{"formula": "a-In-Zn-O (cation ratio In:Zn = 1:3)", "case": "Zn atom (bonded to 5 O at 2.00 to 2.16 Å), sample 2, generated by quenching, no defect introduced", "xc": "LAK on r²SCAN geometries", "remark": "such values missed their lab check; a learned potential made the glass", "⁶⁷Zn C_Q [MHz]": 19.1}
{"formula": "bare MgO(100) surface", "case": "S atom (in SH; bonded to H, and to Mg of the surface; accepting an H bond from O) of reacted H2S (split into SH (on Mg) and H (on O)), 0.71 nm⁻² coverage", "xc": "PBEsol ΔSCF on r²SCAN+rVV10 geometries", "remark": "its lab check passed, but had no case like this; other products may be lower", "EB(S 2p3/2) (adsorbate-free surface E_vac = 0, calibrated to one experimental line) [eV]": 165.72}
{"formula": "Si(100)-(2×1) with the dangling bond of each dimer atom saturated by H", "case": "gain peak (mostly the symmetric C-H stretch of CH3 bonded to Si) in the infrared difference spectrum (after less before, reacting groups only, field normal to the surface, 20 cm-1 line width) of the step Si-H* + SiMe3Cl → Si-SiMe3* + HCl, computational cell 1.2 nm² in area", "xc": "r²SCAN+rVV10", "remark": "not checked against measurements; this method's intensities are noisy on Si and Ge, and weak ones by twofold or more; the product may have lower forms", "integrated absorption intensity A gained per cell, as for one IR line of equal height [km/mol]": 8.8}
{"formula": "gas-phase ligand-exchange reaction Ni(CH₂CHCH₂)₂ + Si₂H₆ → NiH(CH₂CHCH₂) + CH₂CHCH₂SiH₂SiH₃", "xc": "PW6B95-D3(BJ)//ωB97X-D3(BJ)", "remark": "not checked against measurements", "enthalpy of reaction at 298 K [kJ mol⁻¹]": 142.5}
{"formula": "amorphous 1:3:6 indium-gallium-zinc oxide", "case": "In atom (neighbours O at 2.09, 2.12, 2.16, 2.24 and 2.27 Å; nearest metal Ga at 2.87 Å; 3.78 Å from the defect) at an O vacancy (charge +1; the missing O was bonded to 2 Ga and 1 Zn; nearest metals Ga at 1.7 Å, Ga at 1.7 Å, Zn at 2.0 Å, Zn at 3.1 Å and Zn at 3.5 Å)", "xc": "HSE06 on r²SCAN geometries", "remark": "a learned potential made the glass; this form is never the stable one in HSE06", "l = 0 component of the spin population in the atom's PAW augmentation sphere [electrons]": 0.004, "spin-up minus spin-down p occupancy of the atom's PAW sphere [electrons]": 0.002, "l = 2 spin population in the atom's PAW augmentation sphere [electrons]": 0.000}
{"formula": "orthorhombic titanium disilicide", "sg": "Cmcm, No. 63", "xc": "r2SCAN", "mean Bader charge on titanium [e]": 1.23, "mean Bader charge on silicon [e]": -0.61}
{"formula": "gas-phase bond fission of ScOBr yielding ScO + Br", "xc": "PBE0-D3(BJ)//ωB97X-D3(BJ)", "remark": "not checked against measurements", "bond cleavage energy at 0 K [eV]": 4.12}
{"formula": "hcp cobalt", "sg": "P6₃/mmc, No. 194", "case": "Ti-vacancy complex, lowest-energy structure on the migration pathway", "xc": "RPBE", "solute local moment [μ_B]": -0.8, "change in total magnetic moment due to the defect [μ_B]": -5.2}